formula & space group & system & theory & result \\
\hline
Ga3AlAs4 & I-42m & - & DFT-PBEsol & unit-cell edge length a 5.689 Å; unit-cell edge length c 11.38 Å; density ρ 4.832 g/cm^3; ⟨d$_{NN}$⟩ 2.461 Å; shortest As–X distance (X in the first shell) 2.459 Å; maximum first-shell bond length around arsenic 2.465 Å \\
ZrPdNi$_2$Si$_4$ & Pm & +4.5% equibiaxial strain in (001) & DFT-PBEsol & unit-cell edge length a 5.685 Å; cell length b 3.783 Å; unit-cell edge length c 10.67 Å; density ρ 6.244 g/cm^3; ⟨d$_{NN}$⟩ 2.388 Å; shortest Zr–X distance (X in the first shell) 2.701 Å \\